Computed values

r²SCAN molecular dynamics gives a recoiling N atom in Si2N2O (sinoite structure, axes c < b < a, bonded to 3 Si, 200-atom cell at 0 K, kicked along [-0.17 1 -0.64], 54° from pointing at a bonded neighbour, on a line that passes 1.4 Å from the Si atom 1.0 Å ahead, one trajectory after a recoil of 17.2 eV) a number of surviving interstitials, off-site atoms and antisites of 2, a number of replacement atoms (excluding antisites) of 0.00 and a distance between the initial and final positions of the primary knock-on atom (PKA) of 1.4 Å.